(010) SnGeTe₂ surface (space group Cm, No. 8), film 4.3 angstroms in thickness | HSE06@PBE | calculated VBM–CBM gap 0.81 eV
B₃Al₃P₅As (space group Pmm2, No. 25), neutral arsenic self-interstitial, supercell size: 24 atoms | DFT (PBE) | largest displacement of a host atom 1.557 Å
breithauptite (NiSb) (space group P63/mmc), (10-10) surface, 10.3 Å film | r2SCAN meta-GGA | DOS within ~0.2 eV of E_F 0.659 states/eV per atom
(110) rock-salt TaC surface, film 6.3 angstroms in thickness | optB88-vdW (remark: doubtful: it includes the strain energy of another functional's geometry) | γ_surf 3.50 J m-2 [expt.: TaC (phase not stated): mean surface energy = 1.29 J/m² (1373 K)]
Nb2VSi6 (space group C222), neutral Nb vacancy, 36-atom cell, from the pure elements | DFT-LDA (remark: doubtful: it includes the strain energy of another functional's geometry) | E_f 3.97 eV
(110) diamond cubic Si surface, 5.8 Å thick hydrogen-passivated film | SCAN | electron affinity (EA) 3.31 eV
CdZn₂Se₃ (space group P6₃mc, No. 186), neutral cadmium monovacancy, 48-atom cell, μ_i = μ_i(pure element) | DFT (PBEsol) (remark: doubtful) | E_f 2.72 eV
PbSi4C5 (space group I-4), neutral C vacancy (4-fold site), 30-atom cell, from the pure elements | r2SCAN meta-GGA (remark: doubtful: it includes the strain energy of another functional's geometry) | E_f 5.11 eV
(11-20) LuYO₃ surface (space group P3m1, No. 156), film 7.2 angstroms in thickness | HSE06@PBE | calculated min. direct gap 4.517 eV
Ca₃BN₃ (space group P4/mmm, No. 123), neutral nitrogen monovacancy (5-fold site), supercell size: 28 atoms | DFT (PBE) | mean outward displacement of first-shell atoms from the defect site 0.062 Å | largest displacement of a host atom 0.151 Å
(010) FeB-type TiSi surface, film 5.5 angstroms in thickness | DFT (PBEsol) | DOS within ~0.2 eV of E_F 0.615 states/eV per atom
(010) TaVO₅ surface (space group P2₁/m, No. 11), film 9.3 angstroms in thickness | HSEsol | electron affinity (EA) 4.78 eV
SnGeO4 (space group P2) | rigid-ion Morse (force field) | V/N 18.5 Å³/atom
W₃MoSe₃S₃Te₂ (space group Pm, No. 6) | PBE+D3(BJ) | enthalpy of formation -0.57 eV per atom
wurtzite HgSe (space group P63mc), (11-20) surface, 4.3 Å film | DFT (PBE) | electron affinity (EA) 3.99 eV
TiZnRh₂ (space group P4/mmm, No. 123) | DFT (PBE) | V/N 14.2 Å³/atom